First-principles data

When Ni₄IrW (F4̄3m, no. 216) ((001)-plane biaxial strain: -0.5%) is calculated with LAK, the calculated electronic band gap is 0.00 eV. When Al₂In₄PAs₅ (P3m1, no. 156) is calculated with HSEsol, the calculated lowest direct bandgap is 1.023 eV. We ran PBEsol on Cr3Nb4N7 (R-3m) (at 6 GPa) and found that its volume per atom is 9.5 Å^3/atom. We ran PBEsol on HgAg₂SiS₃Te (Cm, no. 8) ((010)-plane biaxial strain: +2%) and found that its volume per atom is 23.9 Å^3/atom.